B1 scandium nitride (001) surface, 13.5 Å film / DFT-PBEsol / mean distance to the closest neighbouring atom 2.192 Å / slab thickness between the outermost nuclei 11.06 Å / smallest interatomic separation 2.162 Å